Computed values

Q: What does G0W0 with spin-orbit coupling give for Ge7SiO16 (Cmmm)?
A: The calculated band gap is 4.88 eV.

Q: What does DFT-HSE06 give for Zn16Ge16AsN31 (P1, triclinic)?
A: The calculated band gap is 2.48 eV.